zinc-blende ZnTe; r2SCAN+rVV10 and r2SCAN; strongest Raman line efficiency: 11 ×10⁻⁹ per cm per sr; total Raman efficiency: 11 ×10⁻⁹ per cm per sr
6H-ZnSe; r²SCAN; strongest Raman line efficiency: 8.0 ×10⁻⁹ per cm per sr; total Raman efficiency: 26 ×10⁻⁹ per cm per sr